Relaxed structures from a DFT study of RhAl (Pm-3m); in shear on (110) along [001]

They can include metastable forms, forms that only their symmetry keeps from distorting, and reference structures, such as a clean host or a free molecule. Many lattices were held, and may come from another functional.

The crystal (RhAl), relaxed in r2SCAN with its shear strain held at 1.4% and its other strains free:
{"group": "C2/m", "cell": {"a": 4.211, "b": 4.209, "c": 2.976, "beta": 90.8}, "sites": [["Al", "2d", 0, 0.5, 0.5], ["Rh", "2a", 0, 0, 0]]}

The crystal (RhAl), relaxed in r2SCAN with its shear strain held at 3.5% and its other strains free:
{"group": "C2/m", "cell": {"a": 4.219, "b": 4.207, "c": 2.976, "beta": 92.0}, "sites": [["Al", "2d", 0, 0.5, 0.5], ["Rh", "2a", 0, 0, 0]]}

The crystal (RhAl), relaxed in r2SCAN with its shear strain held at 7% and its other strains free:
{"group": "C2/m", "cell": {"a": 4.248, "b": 4.199, "c": 2.974, "beta": 93.98}, "sites": [["Al", "2d", 0, 0.5, 0.5], ["Rh", "2a", 0, 0, 0]]}

The crystal (RhAl), relaxed in r2SCAN with its shear strain held at 10.5% and its other strains free:
{"group": "C2/m", "cell": {"a": 4.293, "b": 4.188, "c": 2.973, "beta": 95.91}, "sites": [["Al", "2d", 0, 0.5, 0.5], ["Rh", "2a", 0, 0, 0]]}

The crystal (RhAl), relaxed in r2SCAN with its shear strain held at 14% and its other strains free:
{"group": "C2/m", "cell": {"a": 4.353, "b": 4.173, "c": 2.971, "beta": 97.78}, "sites": [["Al", "2d", 0, 0.5, 0.5], ["Rh", "2a", 0, 0, 0]]}

The crystal (RhAl), relaxed in r2SCAN with its shear strain held at 17.5% and its other strains free:
{"group": "C2/m", "cell": {"a": 4.423, "b": 4.158, "c": 2.969, "beta": 99.59}, "sites": [["Al", "2d", 0, 0.5, 0.5], ["Rh", "2a", 0, 0, 0]]}

The crystal (RhAl), relaxed in r2SCAN with its shear strain held at 21% and its other strains free:
{"group": "C2/m", "cell": {"a": 4.502, "b": 4.143, "c": 2.967, "beta": 101.32}, "sites": [["Al", "2d", 0, 0.5, 0.5], ["Rh", "2a", 0, 0, 0]]}

The crystal (RhAl), relaxed in r2SCAN with its shear strain held at 24.5% and its other strains free:
{"group": "C2/m", "cell": {"a": 4.586, "b": 4.129, "c": 2.966, "beta": 103.0}, "sites": [["Al", "2d", 0, 0.5, 0.5], ["Rh", "2a", 0, 0, 0]]}

The crystal (RhAl), relaxed in r2SCAN with its shear strain held at 31.5% and its other strains free:
{"group": "C2/m", "cell": {"a": 4.765, "b": 4.104, "c": 2.966, "beta": 106.16}, "sites": [["Al", "2d", 0, 0.5, 0.5], ["Rh", "2a", 0, 0, 0]]}

The crystal (RhAl), relaxed in r2SCAN with its shear strain held at 35% and its other strains free:
{"group": "C2/m", "cell": {"a": 4.86, "b": 4.096, "c": 2.964, "beta": 107.65}, "sites": [["Al", "2d", 0, 0.5, 0.5], ["Rh", "2a", 0, 0, 0]]}

The crystal (RhAl), relaxed in r2SCAN with its shear strain held at 28% and its other strains free:
{"group": "C2/m", "cell": {"a": 4.674, "b": 4.116, "c": 2.966, "beta": 104.61}, "sites": [["Al", "2d", 0, 0.5, 0.5], ["Rh", "2a", 0, 0, 0]]}

The crystal (RhAl), relaxed in PBEsol with its shear strain held at 1.4% and its other strains free:
{"group": "C2/m", "cell": {"a": 4.205, "b": 4.204, "c": 2.973, "beta": 90.8}, "sites": [["Al", "2d", 0, 0.5, 0.5], ["Rh", "2a", 0, 0, 0]]}

The crystal (RhAl), relaxed in PBEsol with its shear strain held at 3.5% and its other strains free:
{"group": "C2/m", "cell": {"a": 4.214, "b": 4.202, "c": 2.972, "beta": 92.0}, "sites": [["Al", "2d", 0, 0.5, 0.5], ["Rh", "2a", 0, 0, 0]]}

The crystal (RhAl), relaxed in PBEsol with its shear strain held at 7% and its other strains free:
{"group": "C2/m", "cell": {"a": 4.244, "b": 4.194, "c": 2.97, "beta": 93.98}, "sites": [["Al", "2d", 0, 0.5, 0.5], ["Rh", "2a", 0, 0, 0]]}

The crystal (RhAl), relaxed in PBEsol with its shear strain held at 10.5% and its other strains free:
{"group": "C2/m", "cell": {"a": 4.291, "b": 4.182, "c": 2.967, "beta": 95.9}, "sites": [["Al", "2d", 0, 0.5, 0.5], ["Rh", "2a", 0, 0, 0]]}

The crystal (RhAl), relaxed in PBEsol with its shear strain held at 14% and its other strains free:
{"group": "C2/m", "cell": {"a": 4.352, "b": 4.168, "c": 2.965, "beta": 97.77}, "sites": [["Al", "2d", 0, 0.5, 0.5], ["Rh", "2a", 0, 0, 0]]}

The crystal (RhAl), relaxed in PBEsol with its shear strain held at 17.5% and its other strains free:
{"group": "C2/m", "cell": {"a": 4.424, "b": 4.153, "c": 2.963, "beta": 99.57}, "sites": [["Al", "2d", 0, 0.5, 0.5], ["Rh", "2a", 0, 0, 0]]}

The crystal (RhAl), relaxed in PBEsol with its shear strain held at 21% and its other strains free:
{"group": "C2/m", "cell": {"a": 4.504, "b": 4.138, "c": 2.96, "beta": 101.3}, "sites": [["Al", "2d", 0, 0.5, 0.5], ["Rh", "2a", 0, 0, 0]]}

The crystal (RhAl), relaxed in PBEsol with its shear strain held at 24.5% and its other strains free:
{"group": "C2/m", "cell": {"a": 4.589, "b": 4.125, "c": 2.959, "beta": 102.97}, "sites": [["Al", "2d", 0, 0.5, 0.5], ["Rh", "2a", 0, 0, 0]]}

The crystal (RhAl), relaxed in PBEsol with its shear strain held at 31.5% and its other strains free:
{"group": "C2/m", "cell": {"a": 4.769, "b": 4.102, "c": 2.957, "beta": 106.12}, "sites": [["Al", "2d", 0, 0.5, 0.5], ["Rh", "2a", 0, 0, 0]]}

The crystal (RhAl), relaxed in PBEsol with its shear strain held at 28% and its other strains free:
{"group": "C2/m", "cell": {"a": 4.677, "b": 4.113, "c": 2.958, "beta": 104.58}, "sites": [["Al", "2d", 0, 0.5, 0.5], ["Rh", "2a", 0, 0, 0]]}

The crystal (RhAl), relaxed in RPBE with its shear strain held at 1.4% and its other strains free:
{"group": "C2/m", "cell": {"a": 4.271, "b": 4.269, "c": 3.019, "beta": 90.8}, "sites": [["Al", "2d", 0, 0.5, 0.5], ["Rh", "2a", 0, 0, 0]]}

The crystal (RhAl), relaxed in RPBE with its shear strain held at 3.5% and its other strains free:
{"group": "C2/m", "cell": {"a": 4.28, "b": 4.267, "c": 3.018, "beta": 92.0}, "sites": [["Al", "2d", 0, 0.5, 0.5], ["Rh", "2a", 0, 0, 0]]}

The crystal (RhAl), relaxed in RPBE with its shear strain held at 7% and its other strains free:
{"group": "C2/m", "cell": {"a": 4.31, "b": 4.26, "c": 3.016, "beta": 93.98}, "sites": [["Al", "2d", 0, 0.5, 0.5], ["Rh", "2a", 0, 0, 0]]}

The crystal (RhAl), relaxed in RPBE with its shear strain held at 10.5% and its other strains free:
{"group": "C2/m", "cell": {"a": 4.359, "b": 4.247, "c": 3.014, "beta": 95.9}, "sites": [["Al", "2d", 0, 0.5, 0.5], ["Rh", "2a", 0, 0, 0]]}

The crystal (RhAl), relaxed in RPBE with its shear strain held at 14% and its other strains free:
{"group": "C2/m", "cell": {"a": 4.421, "b": 4.231, "c": 3.013, "beta": 97.77}, "sites": [["Al", "2d", 0, 0.5, 0.5], ["Rh", "2a", 0, 0, 0]]}

The crystal (RhAl), relaxed in RPBE with its shear strain held at 17.5% and its other strains free:
{"group": "C2/m", "cell": {"a": 4.495, "b": 4.216, "c": 3.011, "beta": 99.57}, "sites": [["Al", "2d", 0, 0.5, 0.5], ["Rh", "2a", 0, 0, 0]]}

The crystal (RhAl), relaxed in RPBE with its shear strain held at 21% and its other strains free:
{"group": "C2/m", "cell": {"a": 4.577, "b": 4.2, "c": 3.01, "beta": 101.3}, "sites": [["Al", "2d", 0, 0.5, 0.5], ["Rh", "2a", 0, 0, 0]]}

The crystal (RhAl), relaxed in RPBE with its shear strain held at 24.5% and its other strains free:
{"group": "C2/m", "cell": {"a": 4.663, "b": 4.185, "c": 3.01, "beta": 102.96}, "sites": [["Al", "2d", 0, 0.5, 0.5], ["Rh", "2a", 0, 0, 0]]}

The crystal (RhAl), relaxed in RPBE with its shear strain held at 31.5% and its other strains free:
{"group": "C2/m", "cell": {"a": 4.847, "b": 4.16, "c": 3.012, "beta": 106.11}, "sites": [["Al", "2d", 0, 0.5, 0.5], ["Rh", "2a", 0, 0, 0]]}

The crystal (RhAl), relaxed in RPBE with its shear strain held at 28% and its other strains free:
{"group": "C2/m", "cell": {"a": 4.753, "b": 4.172, "c": 3.01, "beta": 104.57}, "sites": [["Al", "2d", 0, 0.5, 0.5], ["Rh", "2a", 0, 0, 0]]}
